DFT results

[DFT-r2SCAN] CaVGe3 (P63/mmc): quadrupole coupling size (V) = 3.95 MHz, highest NQR line (V) = 0.846 MHz, field gradient Vzz (Ge) = 3.40 ×10²¹ V/m², field gradient's asymmetry (Ge) = 0.08, quadrupole coupling size (Ge) = 16.1 MHz, highest NQR line (Ge) = 2.68 MHz
[DFT-r2SCAN] cubic YLaB12 (Fm-3m, No. 225): electrons per atom (filled shells, B 2p) = 2.4, band centre from the Fermi level (filled shells, B 2p) = -6.03 eV
[DFT-r2SCAN] ScMg2Rh (P4mm): resistivity times mean free path along worst axis = 19.7 ×10⁻¹⁶ Ω m²
[DFT-r2SCAN] RbKMgH4 (Cmcm): field gradient Vzz (Rb) = -0.48 ×10²¹ V/m², field gradient's asymmetry (Rb) = 0.93, quadrupole coupling size (Rb) = 1.56 MHz, highest NQR line (Rb) = 0.885 MHz, field gradient Vzz (K) = 0.26 ×10²¹ V/m², field gradient's asymmetry (K) = 0.60